MnPd2O6 (P-31m), at 300 K
functional: r²SCAN+rVV10
upper cut-off frequency enclosing 50% of the integrated spectral thermal conductivity κ(ω): 111 cm⁻¹
upper cut-off frequency enclosing 90% of the integrated spectral thermal conductivity κ(ω): 221 cm⁻¹

ZnGaPS (R3m), at 300 K
functional: r²SCAN
phononic part of the thermal conductivity for heat flow along the crystallographic a axis: 30 W m⁻¹ K⁻¹
κ_lat (b axis): 30 W m⁻¹ K⁻¹
lattice thermal conductivity along [001]: 33 W m⁻¹ K⁻¹

AgAlP₂Se₆ (C2)
functional: r²SCAN+rVV10
formation energy: -0.38 eV per atom

adamite-type Co₂(PO₄)(OH)
functional: r²SCAN+U and HSE06
strongest infrared line wavenumber: 997 cm⁻¹
IIR of the strongest band: 1095 km/mol
total IR intensity: 5273 km/mol
ωLO,max: 3766 cm⁻¹

PrB₂C₂ (P4/mbm)
functional: r²SCAN
ωp (E ∥ a): 5.2 eV
ħω_p,c: 4.8 eV

Zn₂SeS (R3m), at 600 K
functional: r²SCAN
lattice thermal conductivity (kL): 7.7 W m⁻¹ K⁻¹
lattice thermal conductivity without isotope scattering: 7.8 W m⁻¹ K⁻¹
κ_lat (grain size 100 nm): 4.0 W m⁻¹ K⁻¹
lattice thermal diffusivity αL: 4.0 mm²/s
volumetric specific heat at constant volume: 1.92 MJ/(m³ K)
heat-capacity-weighted anharmonic phonon linewidth as a percentage of frequency: 3.7

MnGa₂TeSe₃ (P1), at 600 K
functional: r²SCAN+rVV10
phononic part of the thermal conductivity for heat flow along the crystallographic a axis: 2.2 W m⁻¹ K⁻¹
κ_lat (b axis): 2.3 W m⁻¹ K⁻¹
lattice thermal conductivity along [001]: 3.0 W m⁻¹ K⁻¹

lanthanum aluminum vanadium selenide (La₃AlVSe₇) (P6₃)
functional: r²SCAN+rVV10
average on-site harmonic force constant for lanthanum: 107 N/m
average on-site harmonic force constant for aluminum: 181 N/m
average on-site harmonic force constant for vanadium: 116 N/m
average on-site harmonic force constant for selenium: 107 N/m

actinium cobalt ruthenium oxide (AcCoRuO₆) (P312)
functional: r²SCAN+U
remark: has imaginary modes
most negative vibrational frequency of the lattice: -24 cm⁻¹

barium zinc arsenide (Ba₂ZnAs₂) (Ibam), at 300 K
functional: r²SCAN+rVV10
phononic part of the thermal conductivity for heat flow along the crystallographic a axis: 1.6 W m⁻¹ K⁻¹
κ_lat (b axis): 1.3 W m⁻¹ K⁻¹
lattice thermal conductivity along [001]: 2.0 W m⁻¹ K⁻¹

platinum fluoride (PtF₄) (Fdd2), electrons in the conduction band
functional: r²SCAN with spin–orbit coupling
remark: The electrons are so heavy that they may hop rather than move in bands, which the calculation assumes
Seebeck coefficient at 600 K and a carrier concentration of 1e+18 cm⁻³: -830 μV K⁻¹
Seebeck coefficient at 600 K and a carrier concentration of 1e+19 cm⁻³: -632 μV K⁻¹
Seebeck coefficient at 600 K and a carrier concentration of 1e+20 cm⁻³: -434 μV K⁻¹
Seebeck coefficient at 600 K and a carrier concentration of 1e+21 cm⁻³: -234 μV K⁻¹

Mg4B6O13 (I-43m)
functional: r²SCAN
remark: without LO-TO splitting
ω_max(Γ): 1098 cm⁻¹

BiRuSe (P21/c), at 300 K
functional: r²SCAN
cubic force at classical thermal amplitudes (% of harmonic): 13
percent 4-phonon contribution to τ⁻¹ of heat-carrying phonons: 2
percentage contribution of tunneling to thermal conductivity: 1

behoite (Be(OH)₂)
functional: r²SCAN
root-mean-square displacement of Be along one axis at 0 K: 0.061 Å
root-mean-square displacement of O along one axis at 0 K: 0.059 Å
root-mean-square displacement of H along one axis at 0 K: 0.128 Å

hafnium sulfide (HfS₃) (Cmcm)
functional: r²SCAN with spin–orbit coupling
remark: The undoped crystal's own electrons and holes change the coefficient by 10 μV/K or more up to 10¹⁸ per cm³ at 900 K, and the second set's often at heavier doping and lower temperature too. Those values hang on the gap, and on giving electrons and holes the same relaxation time. r2SCAN usually makes a gap too narrow. HSE06 gives these bands a gap of 1.79 eV
intrinsic electron or hole concentration at 600 K: 5.9e+14 cm^-3
intrinsic electron or hole concentration at 900 K: 7.2e+16 cm^-3

LiRh2Si2 (P4/mbm), holes
functional: r²SCAN with spin–orbit coupling
remark: The undoped crystal's own electrons and holes change the coefficient by 10 μV/K or more up to 10²¹ per cm³ at 300 K, up to 10²¹ at 600 K and up to 10²¹ at 900 K, and the second set's often at heavier doping and lower temperature too. Those values hang on the overlap, and on giving electrons and holes the same relaxation time. HSE06 gives these bands no gap
Seebeck coefficient at 600 K and a carrier concentration of 1e+18 cm⁻³: 5 μV K⁻¹
Seebeck coefficient at 600 K and a carrier concentration of 1e+19 cm⁻³: 5 μV K⁻¹
Seebeck coefficient at 600 K and a carrier concentration of 1e+20 cm⁻³: 6 μV K⁻¹
Seebeck coefficient at 600 K and a carrier concentration of 1e+21 cm⁻³: 7 μV K⁻¹